Simulation summary

rhombohedral SnIn<sub>2</sub>Se<sub>4</sub> in R-3m, No. 166, R-3m chemical order, 40% hetero-pairs | rev-vdW-DF2 | V/N: 26.2 Å³/atom
tetragonal AgSc<sub>4</sub>AlSe<sub>8</sub> in P-42m, No. 111 | DFT (LDA) | m<sub>e</sub>*: 2.41 mₑ
monoclinic ordered In<sub>0.125</sub>Ga<sub>0.375</sub>Al<sub>0.5</sub>As in C2, No. 5, P = 1.5 GPa | PET-MAD-S 1.6 (machine-learned potential) | V/N: 23.0 Å³/atom
MgLa2O4 in Cmce | DFT-r2SCAN | V/N: 13.7 Å³/atom
Y4NO3 in Pm-3m | DFT-PBEsol | V/N: 13.6 Å³/atom
tetragonal Zr<sub>2</sub>HgAl in P4/mmm, No. 123 | PET-OMat-S (machine-learned potential) | V/N: 20.4 Å³/atom
hexagonal K<sub>2</sub>ScInO<sub>4</sub> in P-6m2, No. 187, ε<sub>biax</sub> = +1% in the (0001) plane | DFT-HSE06 | m<sub>e</sub>*: 0.48 mₑ
tetragonal Al<sub>2</sub>GaP<sub>2</sub>As in I4mm, No. 107 | GFN1-xTB (tight binding) (remark: without LO-TO splitting) | highest optical phonon frequency at Γ: 263 cm^-1
tetragonal strontium aluminum niobate in P4/mmm, No. 123, +2% strain applied along the [001] axis | DFT-HSE06 | calculated energy band gap: 1.92 eV
trigonal Ga<sub>3</sub>Se<sub>2</sub>S in P3m1, No. 156, P = 3 GPa | HSE06+D3(BJ) | calculated energy band gap: 1.57 eV
tetragonal Ba<sub>3</sub>Bi<sub>2</sub>O<sub>7</sub> in I4/mmm, No. 139 | DFT-r2SCAN (remark: doubtful: two programs disagree under PBEsol) | minimum first-shell coordination distance d<sub>min</sub> of Ba: 2.532 Å
trigonal ordered SnCd<sub>3</sub>S<sub>3.5</sub>Se<sub>0.5</sub> in P3m1, No. 156 | GLLB-SC (remark: doubtful) | hole effective mass m<sub>h</sub>* harmonically averaged over directions: 0.494 mₑ